Calculated properties

compound; space group; system; method; remark; result
Ga2O3; R-3; at 9 GPa; r2SCAN meta-GGA; doubtful: two programs disagree under PBEsol; birefringence Δn (ne − no) -0.089
anhydrous copper nitroprusside (C5CuFeN6O); -; -; GGA-PBEsol; -; cell volume per atom 19 A^3/atom